## SrTeSO6 in R3, rhombohedral
MACE-MPA-0+D3(BJ) (machine-learned potential) results
single-crystal elastic constant C44: 3.34 GPa
highest phonon frequency at q = 0 for the cell used in the calculation: 1095 cm⁻¹
Poisson's ratio νH in the Hill approximation: 0.371

## CaAuGe in P-6m2
HSE06 results
mean density of states in a window of roughly ±0.2 eV centred on EF: 0.219 states/eV per atom
average electron speed at the Fermi level: 8.837 10⁵ m/s

## Zr2Ta5NbO12 in P1, triclinic
r²SCAN results
average high-frequency dielectric constant: 6.233
long-wavelength refractive index n∞ averaged over polarisation directions: 2.497

## hexagonal Sb2Te, uniaxial [1-100] strain of -1.6%
r2SCAN+D3(BJ) results
average Poisson strain: 0.616 %